formula  space group  system  observed  functional  remark  result
monoclinic Li$_{3}$TaS$_{4}$  P2$_{1}$/m  spin-unpolarized  -  r²SCAN  -  computed band-gap energy 0.13 eV
tetragonal KPt$_{2}$Si$_{2}$  I4/mmm  -  -  r²SCAN  -  density ρ 8.30 g/cm^3; atomization energy per atom 4.82 eV atom⁻¹; DOS at the Fermi level 0.354 per eV per atom
Na4GeO4  P-421c  -  -  HSE  -  computed band-gap energy 4.66 eV
NaPtCd2  Fm-3m  -  -  r²SCAN  -  computed band-gap energy 0.00 eV
monoclinic AgMnO$_{2}$  C2/m  -  -  r²SCAN  -  largest atomic magnetic moment 3.24 μB; net magnetization 0.00 T; magnetic energy difference ΔE = E$_{other}$ − E$_{FM}$ (lowest-energy other order) -53.8 meV per magnetic atom
trigonal Cr$_{2}$NbO$_{6}$  P312  -  -  GGA-PBE  -  density ρ 5.23 g/cm^3; energy above the lowest-energy combination of other phases 108 meV per atom; atomization energy per atom 5.89 eV atom⁻¹; DOS at the Fermi level 0.67 per eV per atom
Ba3C2Te2  P-3m1  -  -  HSE  -  computed band-gap energy 2.45 eV
tetragonal Ca$_{2}$MgN$_{2}$  I4/mmm  -  -  GGA-PBE  -  ΔE$_{f}$ -0.64 eV atom⁻¹
tetragonal CaHI  P4/nmm  -  density 3.65 g/cm³ (PbClF type, 298 K)  r2SCAN+rVV10  -  density ρ 3.96 g/cm^3; energy above the lowest-energy combination of other phases -31 meV per atom; atomization energy per atom 3.30 eV atom⁻¹
BaRhPdAs2  I-4m2  -  -  r²SCAN  -  density ρ 7.42 g/cm^3; energy above the lowest-energy combination of other phases 61 meV per atom; atomization energy per atom 4.30 eV atom⁻¹; DOS at the Fermi level 0.75 per eV per atom
rhombohedral TlFeCl$_{4}$  R3  -  -  r2SCAN+U+rVV10  -  largest atomic magnetic moment 3.97 μB; net magnetization 0.00 T; magnetic energy difference ΔE = E$_{other}$ − E$_{FM}$ (lowest-energy other order) -112 meV per magnetic atom
trigonal Sn$_{3}$Ge$_{2}$Sb$_{2}$Te$_{8}$  P$\bar{3}$m1  -  -  r2SCAN+rVV10  -  density ρ 6.40 g/cm^3; energy above the lowest-energy combination of other phases 16 meV per atom; atomization energy per atom 3.10 eV atom⁻¹
trigonal CrWCl$_{6}$  P$\bar{3}$1m  -  -  r2SCAN+U+rVV10  -  largest atomic magnetic moment 2.66 μB; net magnetization 0.00 T
monoclinic ReO(PO$_{4}$)  C2/c  -  -  r²SCAN  -  bulk modulus K 90 GPa
tetragonal KIF$_{2}$  P4/mmm  -  -  r²SCAN  -  density ρ 3.39 g/cm^3; energy above the lowest-energy combination of other phases 142 meV per atom; atomization energy per atom 2.83 eV atom⁻¹
monoclinic NaMn$_{2}$AlO$_{6}$  C2/m  -  -  HSE  -  computed smallest valence-to-conduction band separation at the same k-point 4.26 eV
hexagonal CuNb$_{3}$Se$_{6}$  P6$_{3}$22  -  -  r2SCAN+rVV10  -  V/N 20.0 Å^3/atom
rhombohedral FeInO$_{3}$  R3m  -  -  r2SCAN+U  -  ΔE$_{f}$ -1.80 eV atom⁻¹
rhombohedral KLaO$_{2}$  R$\bar{3}$m  -  -  r2SCAN+rVV10  -  ΔE$_{f}$ -2.91 eV atom⁻¹
CeRu6B5  P-6  -  -  r²SCAN  -  net spin moment 0.00 μB/atom
orthorhombic Rb$_{3}$AuSn$_{4}$  Pmmn  -  -  r²SCAN  -  density ρ 4.85 g/cm^3; energy above the lowest-energy combination of other phases -46 meV per atom; atomization energy per atom 2.73 eV atom⁻¹
Te5O4F22  I4/mmm  -  -  r2SCAN+rVV10  -  ΔE$_{f}$ -1.97 eV atom⁻¹
monoclinic GdBiSb$_{4}$  P2$_{1}$/m  -  -  r²SCAN  -  largest atomic magnetic moment 7.12 μB; net magnetization 0.00 T; absolute spin polarisation at the Fermi level 0.0 %; magnetic energy difference ΔE = E$_{other}$ − E$_{FM}$ (lowest-energy other order) -12 meV per magnetic atom
monoclinic Li$_{2}$MnSnS$_{4}$  Pc  -  density 2.981 g/cm³ (β, monoclinic, calculated from X-ray cell)  GGA-PBE  -  density ρ 2.93 g/cm^3; energy above the lowest-energy combination of other phases -6 meV per atom; atomization energy per atom 3.67 eV atom⁻¹
orthorhombic ReMnSi  Pnma  double counting: fixed, kelvin: 600  -  PBEsol+DMFT at 600 K with a fixed double counting, paramagnetic  -  gap in the paramagnetic DMFT spectral function 0.0 eV; largest long-lived local moment along one axis in paramagnetic DMFT 3.0 μB; largest instantaneous local magnetic moment along one axis from DMFT 3.32 μB
monoclinic SrTiF$_{5}$  P2$_{1}$/c  -  -  r²SCAN  the magnetic order is undecided  net spin moment 0.14 μB/atom
GdPtCu3Be  R3m  -  -  r²SCAN  -  modulus of rigidity (G) 37.5 GPa; modulus of elasticity 103 GPa
monoclinic ordered BiI$_{1.5}$Cl$_{1.5}$  C2/c  -  -  r2SCAN+rVV10  -  ΔE$_{f}$ -0.85 eV atom⁻¹
B2 YMg  Pm-3m  -  bulk modulus 42 GPa (Voigt average from measured stiffnesses)  r²SCAN  -  bulk modulus K 44 GPa
Bi3IrS6  R3  -  -  vdW-DF3-opt2  -  net spin moment 0.00 μB/atom
NaHgSb  P63/mmc  -  -  GGA-PBE  -  ΔE$_{f}$ -0.23 eV atom⁻¹
ScTa3N4  P63/mmc  -  -  GGA-PBE  -  density ρ 12.29 g/cm^3; atomization energy per atom 7.58 eV atom⁻¹; DOS at the Fermi level 0.02 per eV per atom